Calculated properties

formula	symmetry	functional	result
RbAsF6	No. 148	DFT-r2SCAN	high-frequency relative permittivity 2.02
OsSbP	Pmn21	DFT-r2SCAN	high-frequency relative permittivity 18.41; min ω_opt(Γ) 104 cm⁻¹; highest phonon frequency at Γ with the non-analytical term correction 463 cm⁻¹
PtRb2As2	No. 63	DFT-r2SCAN	high-frequency relative permittivity 7.40
Be2ZnCl6	No. 72	DFT-r2SCAN	high-frequency relative permittivity 2.66